* indium monoarsenide, germanium at the arsenic position, q = -1, no scattering by free electrons or holes: PBEsol (partly with r2SCAN force constants) + T-matrix and Boltzmann transport (remark: the same calculation in r2SCAN missed its lab check on dopants that give free carriers; the defect's scattering is probably a little low; the change in the bonds probably reaches beyond the atoms calculated; the host's gap nearly or wholly closes in this functional) lattice contribution to the thermal conductivity at room temperature with 1 × 10¹⁷ defects per cm³ 20.8 W/(m·K), lattice thermal conductivity at room temperature for a defect concentration of 1 × 10¹⁸ cm⁻³ 20.8 W/(m·K), phonon thermal conductivity at room temperature and a defect density of 1 × 10¹⁹ cm⁻³ 20.5 W/(m·K), lattice thermal conductivity at room temperature for a defect concentration of 1 × 10²⁰ cm⁻³ 18.3 W/(m·K), kL (300 K, defect conc. 1e21 cm⁻³) 12.4 W/(m·K)
* aluminium nitride, nitrogen vacancies, q = +3, without phonon-carrier scattering, orientational average: r2SCAN + T-matrix and Boltzmann transport (remark: this method missed its lab check on dopants that give free carriers; the defect's scattering is probably a little low; a lower structure may have been missed; this charge state may not be the stable one) lattice contribution to the thermal conductivity at room temperature with 1 × 10¹⁷ defects per cm³ 344 W/(m·K), lattice thermal conductivity at room temperature for a defect concentration of 1 × 10¹⁸ cm⁻³ 335 W/(m·K), phonon thermal conductivity at room temperature and a defect density of 1 × 10¹⁹ cm⁻³ 278 W/(m·K), lattice thermal conductivity at room temperature for a defect concentration of 1 × 10²⁰ cm⁻³ 141 W/(m·K), kL (300 K, defect conc. 1e21 cm⁻³) 46.1 W/(m·K)
* 4H-carborundum (P6_3mc, hexagonal), lithium at the silicon position, 4H polytype, quasi-cubic Si site, charge q = 0, spin moment 3 μB, isotropic average: r2SCAN + T-matrix and Boltzmann transport (remark: this method missed its lab check; leaves out scattering by the defect's spin or reorientation; the change in the bonds probably reaches beyond the atoms calculated; rough, as it's largely extrapolated to long waves) kL (300 K, defect conc. 1e21 cm⁻³) 70.3 W/(m·K)
* carbon (Fd-3m, cubic), rhenium substitutional, q = -1, no scattering by free electrons or holes: PBEsol (partly with r2SCAN force constants) + T-matrix and Boltzmann transport (remark: the same calculation in r2SCAN missed its lab check on dopants that give free carriers; from a small supercell, whose images affect the defect strongly) lattice contribution to the thermal conductivity at room temperature with 1 × 10¹⁷ defects per cm³ 2280 W/(m·K), lattice thermal conductivity at room temperature for a defect concentration of 1 × 10¹⁸ cm⁻³ 2110 W/(m·K), phonon thermal conductivity at room temperature and a defect density of 1 × 10¹⁹ cm⁻³ 1410 W/(m·K), lattice thermal conductivity at room temperature for a defect concentration of 1 × 10²⁰ cm⁻³ 440 W/(m·K)
* sapphire (aluminium oxide), gold at the aluminum position, q = -2, Au displaced from the lattice site, without electron-phonon scattering, isotropic average: PBEsol (partly with r2SCAN force constants) + T-matrix and Boltzmann transport (remark: the same calculation in r2SCAN missed its lab check on dopants that give free carriers; the defect's scattering is probably a little low) lattice contribution to the thermal conductivity at room temperature with 1 × 10¹⁷ defects per cm³ 36.4 W/(m·K), lattice thermal conductivity at room temperature for a defect concentration of 1 × 10¹⁸ cm⁻³ 35.9 W/(m·K), phonon thermal conductivity at room temperature and a defect density of 1 × 10¹⁹ cm⁻³ 33.1 W/(m·K), lattice thermal conductivity at room temperature for a defect concentration of 1 × 10²⁰ cm⁻³ 22.9 W/(m·K), kL (300 K, defect conc. 1e21 cm⁻³) 8.27 W/(m·K)
* rutile tin(IV) oxide, phosphorus at the oxygen position, q = +5, P relaxed off-site to a vacancy–interstitial-like geometry, no electron–phonon scattering, defect density 1e20 cm⁻³, isotropic average: r2SCAN + T-matrix and Boltzmann transport (remark: this method missed its lab check on dopants that give free carriers; the defect's scattering is probably a little low; its structure depends on the supercell's size) κL (300 K, boundary MFP 20 nm) 7.02 W/(m·K), κL (300 K, boundary MFP 100 nm) 9.88 W/(m·K), κL (300 K, boundary MFP 1000 nm) 13.4 W/(m·K)
* beta-gallia, platinum at the gallium position, 1×10²⁰ defects per cm³ on octahedral gallium sites, each of charge +1, ignoring scattering by free electrons and holes, mean over crystal directions: r2SCAN + T-matrix and Boltzmann transport (remark: this method missed its lab check on dopants that give free carriers; the defect's scattering is probably a little low) phonon thermal conductivity at room temperature with defect-induced force-constant changes but no mass difference 17.7 W/(m·K)
* cubic boron monophosphide, fluorine at the phosphorus position, q = +1, S = 1/2, F relaxed off-site, no electron-phonon scattering: HSE06 (partly with r2SCAN force constants) + T-matrix and Boltzmann transport (remark: the same calculation in r2SCAN missed its lab check on dopants that give free carriers; leaves out scattering by the defect's spin or reorientation; from a small supercell, whose images affect the defect strongly) lattice contribution to the thermal conductivity at room temperature with 1 × 10¹⁷ defects per cm³ 529 W/(m·K), lattice thermal conductivity at room temperature for a defect concentration of 1 × 10¹⁸ cm⁻³ 490 W/(m·K), phonon thermal conductivity at room temperature and a defect density of 1 × 10¹⁹ cm⁻³ 340 W/(m·K), lattice thermal conductivity at room temperature for a defect concentration of 1 × 10²⁰ cm⁻³ 135 W/(m·K)